First-principles data

HISS run on MgGa2SiN4 in I-42m, No. 121 finished: calculated minimum direct energy gap = 5.279 eV
hybrid DFT (HSE06) run on PtNi5 in P-6m2, -1.5% biaxial strain in the (0001) plane (remark: doubtful: the run may have ended in a false, metastable or unconverged electronic or spin state; without LO-TO splitting) finished: highest-frequency Γ mode without LO–TO splitting = 370 cm-1
BEEF-vdW run on CsLiGeF6 in P312 (remark: doubtful) finished: hole effective mass (harmonic mean over directions) = 5.705 mₑ
DFT (r2SCAN) run on SrTaO3 in Imma finished: D(E) averaged from about 0.4 eV below to about 0.4 eV above E_F = 0.234 states/eV per atom
LDA (VWN) run on InAlTe2 in R-3m, No. 166 finished: calculated bandgap energy = 0.00 eV
DFT (LDA) run on Pb3Hg3Se5Te in P3m1, No. 156 finished: formation energy = -0.18 eV/atom
HSEsol run on Hf2WNi in P4/mmm finished: D(E) averaged from about 0.2 eV below to about 0.2 eV above E_F = 0.616 states/eV per atom, Fermi-surface average of v_F = 5.305 10⁵ m/s
DFT (r2SCAN) run on Cs4TlCl5 in I4, -1.2% uniaxial strain along [100] finished: strain energy per atom = 0.356 meV per atom, uniaxial stress (tension positive) = -0.229 GPa
DFT-PBEsol run on WZnAl2 in I-4m2, No. 119, pressure: 5 GPa finished: D(E) averaged from about 0.2 eV below to about 0.2 eV above E_F = 0.136 states/eV per atom
HSE06+D3(BJ) run on ZrSn2Se6 in P-3m1, No. 164 (remark: without LO-TO splitting) finished: highest-frequency Γ mode without LO–TO splitting = 274 cm-1
HSE06+D3(BJ) run on InSbS2Se in P21/m, No. 11 finished: calculated bandgap energy = 1.55 eV
PET-OMat-S (machine-learned potential) run on CaIrO3-type magnesium metasilicate, sheared by +1.12% between the [010] and [100] axes finished: lowest optical-branch frequency at the BZ center (negative for an imaginary mode) = 192.4 cm-1
DFT-PBEsol run on Pt7Ni2 in P-31m, No. 162 finished: transverse elastic wave velocity in the polycrystal = 2.173 km/s, Debye temperature derived from elastic moduli = 300.4 K
N12 run on Al4N2PSb in Cm, No. 8 finished: D(E) averaged from about 0.2 eV below to about 0.2 eV above E_F = 0.276 states/eV per atom
PET-OMAD-S (machine-learned potential) run on Cd4SnSe3Te2 in R3m, No. 160 (remark: without LO-TO splitting) finished: highest-frequency Γ mode without LO–TO splitting = 152 cm-1
DFT (r2SCAN) run on NbAl in Cmcm, No. 63 finished: formation energy = -0.32 eV/atom